First-principles data

Q: What does r2SCAN+rVV10+SOC give for the (110) surface of tetragonal Ta4Rh5In (space group P4/mmm, No. 123) (film 4.1 angstroms in thickness)?
A: The work function is 4.38 eV.

Task: estimate the HSE06 result for the (001) surface of monoclinic Nb2VC2 (space group C2/m, No. 12) (film 22.1 angstroms in thickness).
Answer: work function 3.03 eV

Q: What does optPBE-vdW give for the (10-10) surface of Au5CuSn6 (space group P-31m) (12.9 Å film)?
A: The work function is 4.54 eV.

Q: What does mBEEF give for the (101) surface of tetragonal Sr2Cu (space group I4/mmm, No. 139) (film 11.0 angstroms in thickness)?
A: The work function is 2.66 eV.

Q: What does r²SCAN give for the (110) surface of tetragonal Y4AuAl3 (space group P4/mmm, No. 123) (film 12.6 angstroms in thickness)?
A: The work function is 3.55 eV.

Task: estimate the HSEsol result for the (001) surface of orthorhombic Pd8InGa2 (space group Immm, No. 71) (film 6.1 angstroms in thickness).
Answer: work function 4.98 eV

Task: estimate the r²SCAN result for the (10-10) surface of trigonal Sr2PtIn6 (space group P-3m1, No. 164) (film 22.8 angstroms in thickness).
Answer: work function 3.12 eV

Q: What does optB88-vdW give for the (110) surface of tetragonal V2In (space group I4/mmm, No. 139) (film 6.7 angstroms in thickness)?
A: The work function is 4.60 eV.

Task: estimate the HSE12s result for the (100) surface of monoclinic TaNi5 (space group C2/m, No. 12) (film 11.4 angstroms in thickness).
Answer: work function 4.42 eV

Q: What does r²SCAN give for the (100) surface of NiCu2Si (space group I-4m2) (9.0 Å film)?
A: The work function is 4.69 eV.

Task: estimate the PBEsol result for a (001)-oriented slab of Pt5Ni4 (parent-cubic {210} orientation, thickness of about 8 Å, with replacement of the outermost nickel by copper).
Answer: work function 5.00 eV

Q: What does TM give for the (110) surface of cubic ScAuAgGa (space group F-43m, No. 216) (film 4.6 angstroms in thickness)?
A: The work function is 4.10 eV.